Relaxed structures from a DFT study of Cu on Si's site at the Si core of the Frank partial of vacancy type in SiC (P63mc)

They can include metastable forms and reference structures, such as a clean host or a free molecule. Learned potentials proposed many of the starting structures, and made any amorphous part.

The defect in the perfect supercell (C384CuSi383, charge -1, net moment 2 μB), relaxed in r2SCAN:
768
Lattice="15.992 -20.1532 0 15.992 20.1532 0 0 0 12.3107" pbc="T T T"
Cu 15.992 -20.058 0.002
Si 17.751 -17.614 0
C 17.789 -15.709 0
Si 15.992 -15.125 0
C 10.66 -13.225 0
C 15.992 -13.222 0
C 21.323 -13.226 0
Si 14.216 -12.593 0
Si 19.545 -12.593 0
C 8.884 -10.701 0
C 14.215 -10.696 0
C 19.547 -10.697 0
Si 10.66 -10.076 0
Si 15.992 -10.075 0
Si 21.323 -10.077 0
C 10.661 -8.187 0
C 15.992 -8.185 0
C 21.323 -8.188 0
Si 7.107 -7.559 0
Si 12.438 -7.557 0
Si 17.769 -7.557 0
Si 23.101 -7.558 0
C 7.109 -5.665 0
C 12.438 -5.662 0
C 17.769 -5.661 0
C 23.1 -5.663 0
Si 5.33 -5.041 0
Si 10.661 -5.039 0
Si 15.992 -5.039 0
Si 21.324 -5.039 0
Si 26.657 -5.04 0
C 5.332 -3.154 0
C 10.661 -3.151 0
C 15.992 -3.15 0
C 21.324 -3.151 0
C 26.656 -3.152 0
Si 3.549 -2.525 0
Si 8.883 -2.52 0
Si 14.215 -2.52 0
Si 19.547 -2.52 0
Si 24.882 -2.519 0
C 30.117 -0.685 0
C 3.557 -0.63 0
C 8.885 -0.625 0
C 14.216 -0.625 0
C 19.547 -0.625 0
C 24.878 -0.625 0
Si 5.326 -0.003 0
Si 10.66 -0.002 0
Si 15.992 -0.002 0
Si 21.325 -0.002 0
Si 26.662 -0.003 0
C 5.329 1.888 0
C 10.661 1.887 0
C 15.992 1.886 0
C 21.324 1.887 0
C 26.656 1.888 0
Si 7.103 2.517 0
Si 12.437 2.517 0
Si 17.77 2.517 0
Si 23.103 2.517 0
Si 28.44 2.519 0
C 7.108 4.413 0
C 12.438 4.411 0
C 17.769 4.411 0
C 23.1 4.412 0
C 28.433 4.419 0
Si 5.328 5.036 0
Si 10.66 5.035 0
Si 15.992 5.035 0
Si 21.325 5.035 0
Si 26.658 5.037 0
C 10.661 6.924 0
C 15.992 6.922 0
C 21.323 6.924 0
Si 8.883 7.555 0
Si 14.215 7.554 0
Si 19.546 7.554 0
Si 24.877 7.556 0
C 8.884 9.45 0
C 14.215 9.447 0
C 19.546 9.448 0
Si 10.661 10.073 0
Si 15.992 10.071 0
Si 21.323 10.073 0
C 10.661 11.96 0
C 15.992 11.956 0
C 21.324 11.959 0
Si 12.439 12.592 0
Si 17.769 12.59 0
C 12.438 14.483 0
C 17.77 14.478 0
Si 15.992 15.107 0
C 15.992 16.987 0
Si 14.214 17.626 0
Si 15.113 -17.614 1.523
Si 13.328 -15.107 1.542
Si 18.659 -15.107 1.537
C 13.322 -13.216 1.539
C 18.66 -13.216 1.542
Si 11.549 -12.592 1.538
Si 16.88 -12.594 1.538
C 11.548 -10.697 1.539
C 16.881 -10.696 1.539
C 22.211 -10.701 1.539
Si 7.996 -10.078 1.539
Si 13.326 -10.076 1.539
Si 18.657 -10.076 1.539
C 7.996 -8.19 1.539
C 13.326 -8.186 1.539
C 18.658 -8.186 1.539
C 23.988 -8.19 1.539
Si 9.772 -7.557 1.539
Si 15.103 -7.556 1.539
Si 20.435 -7.557 1.539
Si 25.766 -7.559 1.539
C 9.773 -5.663 1.539
C 15.103 -5.661 1.539
C 20.435 -5.662 1.539
C 25.766 -5.665 1.539
Si 7.995 -5.04 1.539
Si 13.326 -5.039 1.539
Si 18.658 -5.039 1.539
Si 23.991 -5.039 1.539
C 2.671 -3.169 1.537
C 7.996 -3.151 1.539
C 13.327 -3.15 1.539
C 18.658 -3.15 1.539
C 23.989 -3.151 1.539
C 29.318 -3.168 1.544
Si 6.217 -2.52 1.539
Si 11.549 -2.52 1.539
Si 16.881 -2.52 1.539
Si 22.214 -2.52 1.539
Si 27.549 -2.52 1.539
C 6.221 -0.626 1.539
C 11.55 -0.625 1.539
C 16.881 -0.625 1.539
C 22.212 -0.625 1.539
C 27.538 -0.625 1.545
Si 2.652 -0.002 1.53
Si 7.994 -0.002 1.539
Si 13.326 -0.002 1.539
Si 18.659 -0.002 1.539
Si 23.992 -0.002 1.539
Si 29.334 -0.001 1.533
C 2.662 1.892 1.535
C 7.996 1.887 1.539
C 13.327 1.886 1.539
C 18.658 1.886 1.539
C 23.989 1.887 1.539
C 29.323 1.892 1.538
Si 4.433 2.517 1.538
Si 9.771 2.517 1.539
Si 15.103 2.517 1.539
Si 20.436 2.517 1.539
Si 25.77 2.517 1.538
C 4.444 4.416 1.54
C 9.773 4.412 1.539
C 15.103 4.411 1.539
C 20.435 4.412 1.539
C 25.766 4.414 1.538
Si 7.994 5.036 1.539
Si 13.326 5.035 1.539
Si 18.658 5.035 1.539
Si 23.991 5.036 1.539
C 7.996 6.925 1.539
C 13.326 6.923 1.539
C 18.658 6.923 1.539
C 23.988 6.925 1.539
Si 6.218 7.556 1.539
Si 11.549 7.554 1.539
Si 16.881 7.554 1.539
Si 22.212 7.555 1.539
C 11.549 9.448 1.539
C 16.881 9.447 1.539
C 22.211 9.449 1.539
Si 7.996 10.075 1.539
Si 13.326 10.072 1.539
Si 18.658 10.072 1.539
C 13.326 11.958 1.539
C 18.658 11.958 1.539
Si 15.104 12.589 1.539
Si 20.435 12.591 1.539
C 15.103 14.478 1.54
C 20.437 14.482 1.539
Si 13.328 15.107 1.542
Si 18.659 15.107 1.538
Si 16.881 17.625 1.541
C 15.094 -15.709 1.556
C 0.933 -0.686 1.616
C 15.99 -18.261 3.073
Si 17.764 -17.635 3.071
C 17.768 -15.734 3.075
Si 15.989 -15.107 3.079
C 10.661 -13.226 3.078
C 15.994 -13.216 3.081
C 21.323 -13.226 3.078
Si 14.216 -12.593 3.077
Si 19.545 -12.593 3.079
C 8.884 -10.701 3.078
C 14.215 -10.697 3.078
C 19.547 -10.697 3.079
Si 10.661 -10.077 3.078
Si 15.993 -10.076 3.078
Si 21.323 -10.077 3.078
C 10.661 -8.188 3.078
C 15.992 -8.186 3.078
C 21.323 -8.188 3.078
Si 7.107 -7.559 3.078
Si 12.438 -7.557 3.078
Si 17.769 -7.556 3.078
Si 23.101 -7.558 3.078
C 7.108 -5.665 3.078
C 12.438 -5.662 3.078
C 17.769 -5.661 3.078
C 23.1 -5.663 3.078
Si 5.329 -5.04 3.077
Si 10.661 -5.039 3.078
Si 15.992 -5.039 3.078
Si 21.324 -5.039 3.078
Si 26.656 -5.04 3.078
C 5.331 -3.153 3.078
C 10.661 -3.151 3.078
C 21.323 -3.15 3.078
C 26.654 -3.153 3.078
C 15.992 -3.15 3.078
Si 3.549 -2.519 3.073
Si 8.883 -2.52 3.078
Si 14.215 -2.52 3.078
Si 19.547 -2.52 3.078
Si 24.88 -2.52 3.078
C 3.561 -0.625 3.078
C 8.885 -0.625 3.078
C 14.216 -0.625 3.078
C 19.546 -0.625 3.078
C 24.875 -0.625 3.079
C 30.205 -0.63 3.08
Si -0.002 -0.001 3.062
Si 5.33 -0.001 3.077
Si 10.66 -0.002 3.078
Si 15.992 -0.002 3.078
Si 21.325 -0.002 3.078
Si 26.655 -0.001 3.079
C 5.331 1.888 3.077
C 10.661 1.887 3.078
C 15.992 1.886 3.078
C 21.323 1.887 3.078
C 26.654 1.888 3.079
Si 7.104 2.518 3.077
Si 12.437 2.517 3.078
Si 17.77 2.517 3.078
Si 23.102 2.517 3.077
Si 28.436 2.518 3.073
C 7.108 4.413 3.078
C 12.438 4.411 3.078
C 17.769 4.411 3.078
C 23.1 4.412 3.078
C 28.428 4.416 3.079
Si 5.329 5.036 3.077
Si 10.66 5.035 3.078
Si 15.992 5.035 3.078
Si 21.324 5.035 3.078
Si 26.655 5.037 3.078
C 10.661 6.924 3.078
C 15.992 6.922 3.078
C 21.323 6.924 3.078
Si 8.883 7.555 3.078
Si 14.215 7.554 3.078
Si 19.546 7.554 3.078
Si 24.877 7.556 3.078
C 8.884 9.45 3.078
C 14.215 9.447 3.078
C 19.546 9.448 3.078
Si 10.661 10.073 3.078
Si 15.992 10.072 3.078
Si 21.323 10.073 3.078
C 10.661 11.96 3.078
C 15.992 11.957 3.079
C 21.323 11.961 3.079
Si 12.438 12.591 3.079
Si 17.769 12.592 3.078
C 12.437 14.482 3.08
C 17.769 14.483 3.078
Si 15.989 15.107 3.079
C 15.987 16.984 3.082
Si 14.217 17.628 3.075
Si 15.107 -17.635 4.611
C 15.103 -15.736 4.618
Si 13.328 -15.117 4.616
Si 18.654 -15.116 4.614
C 13.327 -13.225 4.616
C 18.658 -13.224 4.617
Si 11.551 -12.596 4.616
Si 16.881 -12.592 4.617
C 11.55 -10.7 4.616
C 16.882 -10.696 4.617
C 22.212 -10.701 4.617
Si 7.996 -10.078 4.617
Si 13.327 -10.076 4.617
Si 18.658 -10.075 4.617
C 7.996 -8.19 4.617
C 13.326 -8.187 4.617
C 18.658 -8.186 4.617
C 23.988 -8.19 4.617
Si 9.772 -7.558 4.617
Si 15.103 -7.556 4.616
Si 20.435 -7.557 4.617
Si 25.765 -7.559 4.617
C 9.773 -5.663 4.617
C 15.103 -5.661 4.617
C 20.435 -5.662 4.617
C 25.765 -5.665 4.617
Si 7.995 -5.039 4.617
Si 13.326 -5.039 4.617
Si 18.658 -5.039 4.616
Si 23.99 -5.039 4.617
C 2.663 -3.152 4.615
C 7.996 -3.151 4.617
C 13.327 -3.15 4.617
C 18.658 -3.15 4.616
C 23.988 -3.151 4.617
C 29.318 -3.155 4.617
Si 6.216 -2.52 4.616
Si 11.549 -2.52 4.617
Si 16.881 -2.52 4.617
Si 22.213 -2.52 4.617
Si 27.544 -2.521 4.616
C 0.884 -0.625 4.621
C 6.221 -0.625 4.617
C 11.55 -0.625 4.617
C 16.881 -0.625 4.616
C 22.211 -0.625 4.617
C 27.541 -0.626 4.618
Si 2.66 -0.003 4.612
Si 7.995 -0.002 4.617
Si 13.326 -0.002 4.617
Si 18.658 -0.002 4.616
Si 23.989 -0.002 4.617
Si 29.321 -0.002 4.614
C 2.663 1.888 4.615
C 7.996 1.887 4.617
C 13.327 1.886 4.617
C 18.658 1.886 4.617
C 23.988 1.887 4.617
C 29.319 1.888 4.616
Si 4.438 2.517 4.615
Si 9.771 2.517 4.617
Si 15.103 2.517 4.617
Si 20.436 2.517 4.616
Si 25.768 2.518 4.616
C 4.441 4.414 4.616
C 9.773 4.412 4.617
C 15.104 4.411 4.617
C 20.434 4.412 4.616
C 25.764 4.414 4.617
Si 7.994 5.036 4.617
Si 13.326 5.035 4.617
Si 18.658 5.035 4.617
Si 23.989 5.036 4.617
C 7.996 6.925 4.617
C 13.326 6.923 4.617
C 18.658 6.923 4.617
C 23.988 6.925 4.617
Si 6.218 7.556 4.617
Si 11.549 7.555 4.617
Si 16.881 7.554 4.617
Si 22.212 7.555 4.617
C 11.55 9.448 4.617
C 16.881 9.447 4.617
C 22.211 9.45 4.617
Si 7.996 10.075 4.617
Si 13.327 10.072 4.617
Si 18.658 10.073 4.617
C 13.326 11.958 4.617
C 18.658 11.96 4.617
Si 15.103 12.591 4.617
Si 20.433 12.594 4.617
C 15.102 14.481 4.619
C 20.434 14.488 4.617
Si 13.327 15.111 4.617
Si 18.655 15.114 4.615
Si 16.875 17.634 4.613
C 15.99 -18.263 6.155
Si 17.767 -17.637 6.155
C 17.769 -15.738 6.155
Si 15.991 -15.116 6.155
C 10.661 -13.226 6.155
C 15.993 -13.223 6.155
C 21.323 -13.227 6.155
Si 14.216 -12.596 6.155
Si 19.545 -12.596 6.155
C 8.885 -10.702 6.155
C 14.216 -10.698 6.155
C 19.547 -10.699 6.155
Si 10.662 -10.078 6.155
Si 15.993 -10.075 6.155
Si 21.323 -10.078 6.155
C 10.661 -8.188 6.155
C 15.992 -8.185 6.155
C 21.323 -8.188 6.155
Si 7.107 -7.558 6.155
Si 12.438 -7.557 6.155
Si 17.769 -7.556 6.155
Si 23.1 -7.558 6.155
C 7.107 -5.664 6.155
C 12.438 -5.662 6.155
C 17.769 -5.661 6.155
C 23.1 -5.664 6.155
Si 5.328 -5.039 6.155
Si 10.661 -5.039 6.155
Si 15.992 -5.039 6.155
Si 21.324 -5.039 6.155
Si 26.654 -5.04 6.155
C 5.329 -3.151 6.155
C 10.661 -3.151 6.155
C 21.323 -3.15 6.155
C 26.653 -3.153 6.155
C 15.992 -3.15 6.155
Si 3.549 -2.519 6.155
Si 8.883 -2.52 6.155
Si 14.215 -2.52 6.155
Si 19.547 -2.52 6.155
Si 24.878 -2.52 6.155
C 3.552 -0.625 6.155
C 8.886 -0.625 6.155
C 14.216 -0.625 6.155
C 19.546 -0.625 6.155
C 24.876 -0.625 6.155
C 30.204 -0.626 6.155
Si -0.003 0 6.156
Si 5.327 -0.002 6.155
Si 10.661 -0.002 6.155
Si 15.992 -0.002 6.155
Si 21.324 -0.002 6.155
Si 26.656 -0.002 6.155
C 5.33 1.887 6.155
C 10.661 1.887 6.155
C 15.992 1.886 6.155
C 21.323 1.887 6.155
C 26.654 1.888 6.155
Si 7.104 2.517 6.155
Si 12.437 2.517 6.155
Si 17.77 2.517 6.155
Si 23.102 2.518 6.155
Si 28.434 2.517 6.155
C 7.107 4.413 6.155
C 12.438 4.411 6.155
C 17.769 4.411 6.155
C 23.099 4.413 6.155
C 28.43 4.415 6.155
Si 5.328 5.036 6.155
Si 10.661 5.035 6.155
Si 15.992 5.035 6.155
Si 21.324 5.035 6.155
Si 26.655 5.036 6.155
C 10.661 6.924 6.155
C 15.992 6.922 6.155
C 21.323 6.924 6.155
Si 8.884 7.555 6.155
Si 14.215 7.554 6.155
Si 19.546 7.555 6.155
Si 24.878 7.556 6.155
C 14.215 9.447 6.155
C 19.546 9.448 6.155
C 8.884 9.45 6.155
Si 10.661 10.074 6.155
Si 15.993 10.072 6.155
Si 21.323 10.074 6.155
C 10.661 11.961 6.155
C 15.993 11.958 6.155
C 21.323 11.962 6.155
Si 12.438 12.593 6.155
Si 17.768 12.594 6.155
C 12.437 14.485 6.155
C 17.768 14.487 6.155
Si 15.99 15.112 6.155
C 15.991 16.999 6.156
Si 14.215 17.633 6.155
Si 15.107 -17.635 7.699
C 15.103 -15.736 7.692
Si 13.328 -15.117 7.695
Si 18.654 -15.116 7.696
C 13.327 -13.225 7.694
C 18.658 -13.224 7.693
Si 11.551 -12.596 7.694
Si 16.881 -12.592 7.693
C 11.55 -10.7 7.694
C 16.882 -10.696 7.693
C 22.212 -10.701 7.694
Si 7.996 -10.078 7.694
Si 13.327 -10.076 7.694
Si 18.658 -10.075 7.693
C 7.996 -8.19 7.694
C 13.326 -8.187 7.694
C 18.658 -8.186 7.694
C 23.988 -8.19 7.694
Si 9.772 -7.558 7.694
Si 15.103 -7.556 7.694
Si 20.435 -7.557 7.694
Si 25.765 -7.559 7.694
C 9.773 -5.663 7.694
C 15.103 -5.661 7.694
C 20.435 -5.662 7.694
C 25.765 -5.665 7.694
Si 7.995 -5.039 7.694
Si 13.326 -5.039 7.694
Si 18.658 -5.039 7.694
Si 23.99 -5.039 7.694
C 2.663 -3.152 7.695
C 7.996 -3.151 7.694
C 13.327 -3.15 7.694
C 18.658 -3.15 7.694
C 23.988 -3.151 7.694
C 29.318 -3.155 7.694
Si 6.216 -2.52 7.695
Si 11.549 -2.52 7.694
Si 16.881 -2.52 7.694
Si 22.213 -2.52 7.694
Si 27.544 -2.52 7.695
C 0.884 -0.625 7.69
C 6.221 -0.625 7.693
C 11.55 -0.625 7.694
C 16.881 -0.625 7.694
C 22.211 -0.625 7.694
C 27.541 -0.626 7.693
Si 2.66 -0.003 7.698
Si 7.994 -0.002 7.694
Si 13.326 -0.002 7.694
Si 18.658 -0.002 7.694
Si 23.989 -0.002 7.694
Si 29.321 -0.002 7.697
C 2.663 1.888 7.695
C 7.996 1.887 7.694
C 13.327 1.886 7.694
C 18.658 1.886 7.694
C 23.988 1.887 7.694
C 29.319 1.888 7.695
Si 4.438 2.517 7.695
Si 9.771 2.517 7.694
Si 15.103 2.517 7.694
Si 20.436 2.517 7.694
Si 25.768 2.518 7.695
C 4.442 4.414 7.694
C 9.773 4.412 7.694
C 15.104 4.411 7.694
C 20.434 4.412 7.694
C 25.764 4.414 7.694
Si 7.994 5.036 7.694
Si 13.326 5.035 7.694
Si 18.658 5.035 7.694
Si 23.989 5.036 7.694
C 7.996 6.925 7.694
C 13.326 6.923 7.694
C 18.658 6.923 7.694
C 23.988 6.925 7.694
Si 6.218 7.556 7.694
Si 11.549 7.555 7.694
Si 16.881 7.554 7.694
Si 22.212 7.555 7.694
C 11.55 9.448 7.694
C 16.881 9.447 7.694
C 22.211 9.45 7.694
Si 7.996 10.075 7.694
Si 13.327 10.072 7.694
Si 18.658 10.073 7.694
C 13.326 11.958 7.694
C 18.658 11.96 7.694
Si 15.103 12.591 7.693
Si 20.433 12.594 7.694
C 15.102 14.481 7.692
C 20.434 14.488 7.694
Si 13.327 15.111 7.694
Si 18.655 15.114 7.695
Si 16.875 17.634 7.698
C 15.99 -18.26 9.237
Si 17.764 -17.635 9.239
C 17.768 -15.734 9.235
Si 15.989 -15.106 9.231
C 10.661 -13.226 9.233
C 15.994 -13.216 9.229
C 21.323 -13.226 9.232
Si 14.216 -12.593 9.233
Si 19.545 -12.593 9.232
C 8.884 -10.701 9.233
C 14.215 -10.697 9.232
C 19.547 -10.697 9.232
Si 10.661 -10.077 9.233
Si 15.993 -10.076 9.233
Si 21.323 -10.077 9.233
C 10.661 -8.188 9.232
C 15.992 -8.186 9.233
C 21.323 -8.188 9.233
Si 7.107 -7.559 9.233
Si 12.438 -7.557 9.233
Si 17.769 -7.556 9.233
Si 23.101 -7.558 9.233
C 7.108 -5.664 9.233
C 12.438 -5.662 9.233
C 17.769 -5.661 9.233
C 23.1 -5.663 9.233
Si 5.329 -5.04 9.234
Si 10.661 -5.039 9.233
Si 15.992 -5.039 9.233
Si 21.324 -5.039 9.233
Si 26.656 -5.04 9.233
C 5.33 -3.153 9.233
C 10.661 -3.151 9.233
C 21.323 -3.15 9.233
C 26.654 -3.153 9.233
C 15.992 -3.15 9.233
Si 3.549 -2.519 9.238
Si 8.883 -2.52 9.233
Si 14.215 -2.52 9.233
Si 19.547 -2.52 9.233
Si 24.88 -2.52 9.233
C 3.56 -0.625 9.232
C 8.885 -0.625 9.233
C 14.216 -0.625 9.233
C 19.546 -0.625 9.233
C 24.875 -0.625 9.232
C 30.205 -0.63 9.231
Si -0.002 0 9.249
Si 5.33 -0.001 9.233
Si 10.66 -0.002 9.233
Si 15.992 -0.002 9.233
Si 21.325 -0.002 9.233
Si 26.655 -0.001 9.232
C 5.331 1.888 9.233
C 10.661 1.887 9.233
C 15.992 1.886 9.233
C 21.323 1.887 9.233
C 26.654 1.888 9.232
Si 7.104 2.518 9.233
Si 12.437 2.517 9.233
Si 17.77 2.517 9.233
Si 23.102 2.517 9.233
Si 28.436 2.518 9.238
C 7.108 4.413 9.232
C 12.438 4.411 9.233
C 17.769 4.411 9.233
C 23.1 4.412 9.233
C 28.428 4.416 9.232
Si 5.329 5.036 9.233
Si 10.66 5.035 9.233
Si 15.992 5.035 9.233
Si 21.324 5.035 9.233
Si 26.655 5.037 9.233
C 10.661 6.924 9.233
C 15.992 6.922 9.233
C 21.323 6.924 9.233
Si 8.883 7.555 9.233
Si 14.215 7.554 9.233
Si 19.546 7.554 9.233
Si 24.877 7.556 9.233
C 8.884 9.45 9.233
C 14.215 9.447 9.233
C 19.546 9.448 9.233
Si 10.661 10.073 9.233
Si 15.992 10.072 9.233
Si 21.323 10.073 9.233
C 10.661 11.96 9.233
C 15.992 11.957 9.232
C 21.323 11.961 9.232
Si 12.438 12.591 9.232
Si 17.769 12.592 9.233
C 12.437 14.482 9.231
C 17.769 14.483 9.233
Si 15.989 15.107 9.232
C 15.987 16.985 9.23
Si 14.217 17.629 9.236
C 0.933 -0.684 10.695
Si 15.113 -17.613 10.786
C 15.093 -15.708 10.754
Si 13.327 -15.106 10.768
Si 18.659 -15.107 10.773
C 13.322 -13.216 10.771
C 18.66 -13.216 10.768
Si 11.549 -12.592 10.772
Si 16.88 -12.593 10.773
C 11.548 -10.697 10.772
C 16.881 -10.696 10.772
C 22.211 -10.701 10.772
Si 7.996 -10.078 10.772
Si 13.326 -10.076 10.772
Si 18.657 -10.076 10.771
C 7.996 -8.19 10.772
C 13.326 -8.186 10.772
C 18.658 -8.186 10.772
C 23.988 -8.19 10.772
Si 9.772 -7.557 10.772
Si 15.103 -7.556 10.772
Si 20.435 -7.557 10.772
Si 25.766 -7.559 10.772
C 9.773 -5.663 10.772
C 15.103 -5.661 10.772
C 20.435 -5.662 10.772
C 25.766 -5.665 10.772
Si 7.995 -5.04 10.772
Si 13.326 -5.039 10.772
Si 18.658 -5.039 10.772
Si 23.991 -5.039 10.772
C 2.67 -3.168 10.774
C 7.996 -3.151 10.772
C 13.327 -3.15 10.772
C 18.658 -3.15 10.772
C 23.989 -3.151 10.772
C 29.318 -3.168 10.766
Si 6.217 -2.52 10.772
Si 11.549 -2.52 10.772
Si 16.881 -2.52 10.772
Si 22.214 -2.52 10.772
Si 27.549 -2.519 10.772
C 6.221 -0.626 10.772
C 11.55 -0.625 10.772
C 16.881 -0.625 10.772
C 22.212 -0.625 10.772
C 27.538 -0.625 10.766
Si 2.652 -0.001 10.781
Si 7.994 -0.002 10.772
Si 13.326 -0.002 10.772
Si 18.659 -0.002 10.772
Si 23.992 -0.002 10.772
Si 29.334 -0.001 10.778
C 2.663 1.893 10.775
C 7.996 1.887 10.772
C 13.327 1.886 10.772
C 18.658 1.886 10.772
C 23.989 1.887 10.772
C 29.323 1.893 10.772
Si 4.434 2.518 10.773
Si 9.771 2.517 10.772
Si 15.103 2.517 10.772
Si 20.436 2.517 10.772
Si 25.77 2.517 10.773
C 4.444 4.416 10.77
C 9.773 4.412 10.772
C 15.103 4.411 10.772
C 20.435 4.412 10.772
C 25.766 4.414 10.772
Si 7.994 5.036 10.772
Si 13.326 5.035 10.772
Si 18.658 5.035 10.772
Si 23.991 5.036 10.772
C 7.996 6.925 10.772
C 13.326 6.923 10.772
C 18.658 6.923 10.772
C 23.988 6.925 10.772
Si 6.218 7.556 10.772
Si 11.549 7.554 10.772
Si 16.881 7.554 10.772
Si 22.212 7.555 10.772
C 11.549 9.448 10.772
C 16.881 9.447 10.772
C 22.211 9.449 10.771
Si 7.996 10.075 10.772
Si 13.326 10.072 10.772
Si 18.658 10.072 10.772
C 13.326 11.958 10.771
C 18.658 11.958 10.771
Si 15.104 12.589 10.772
Si 20.435 12.591 10.772
C 15.103 14.478 10.771
C 20.437 14.482 10.772
Si 13.328 15.107 10.769
Si 18.659 15.107 10.774
Si 16.881 17.626 10.77
C 15.991 -18.091 12.309
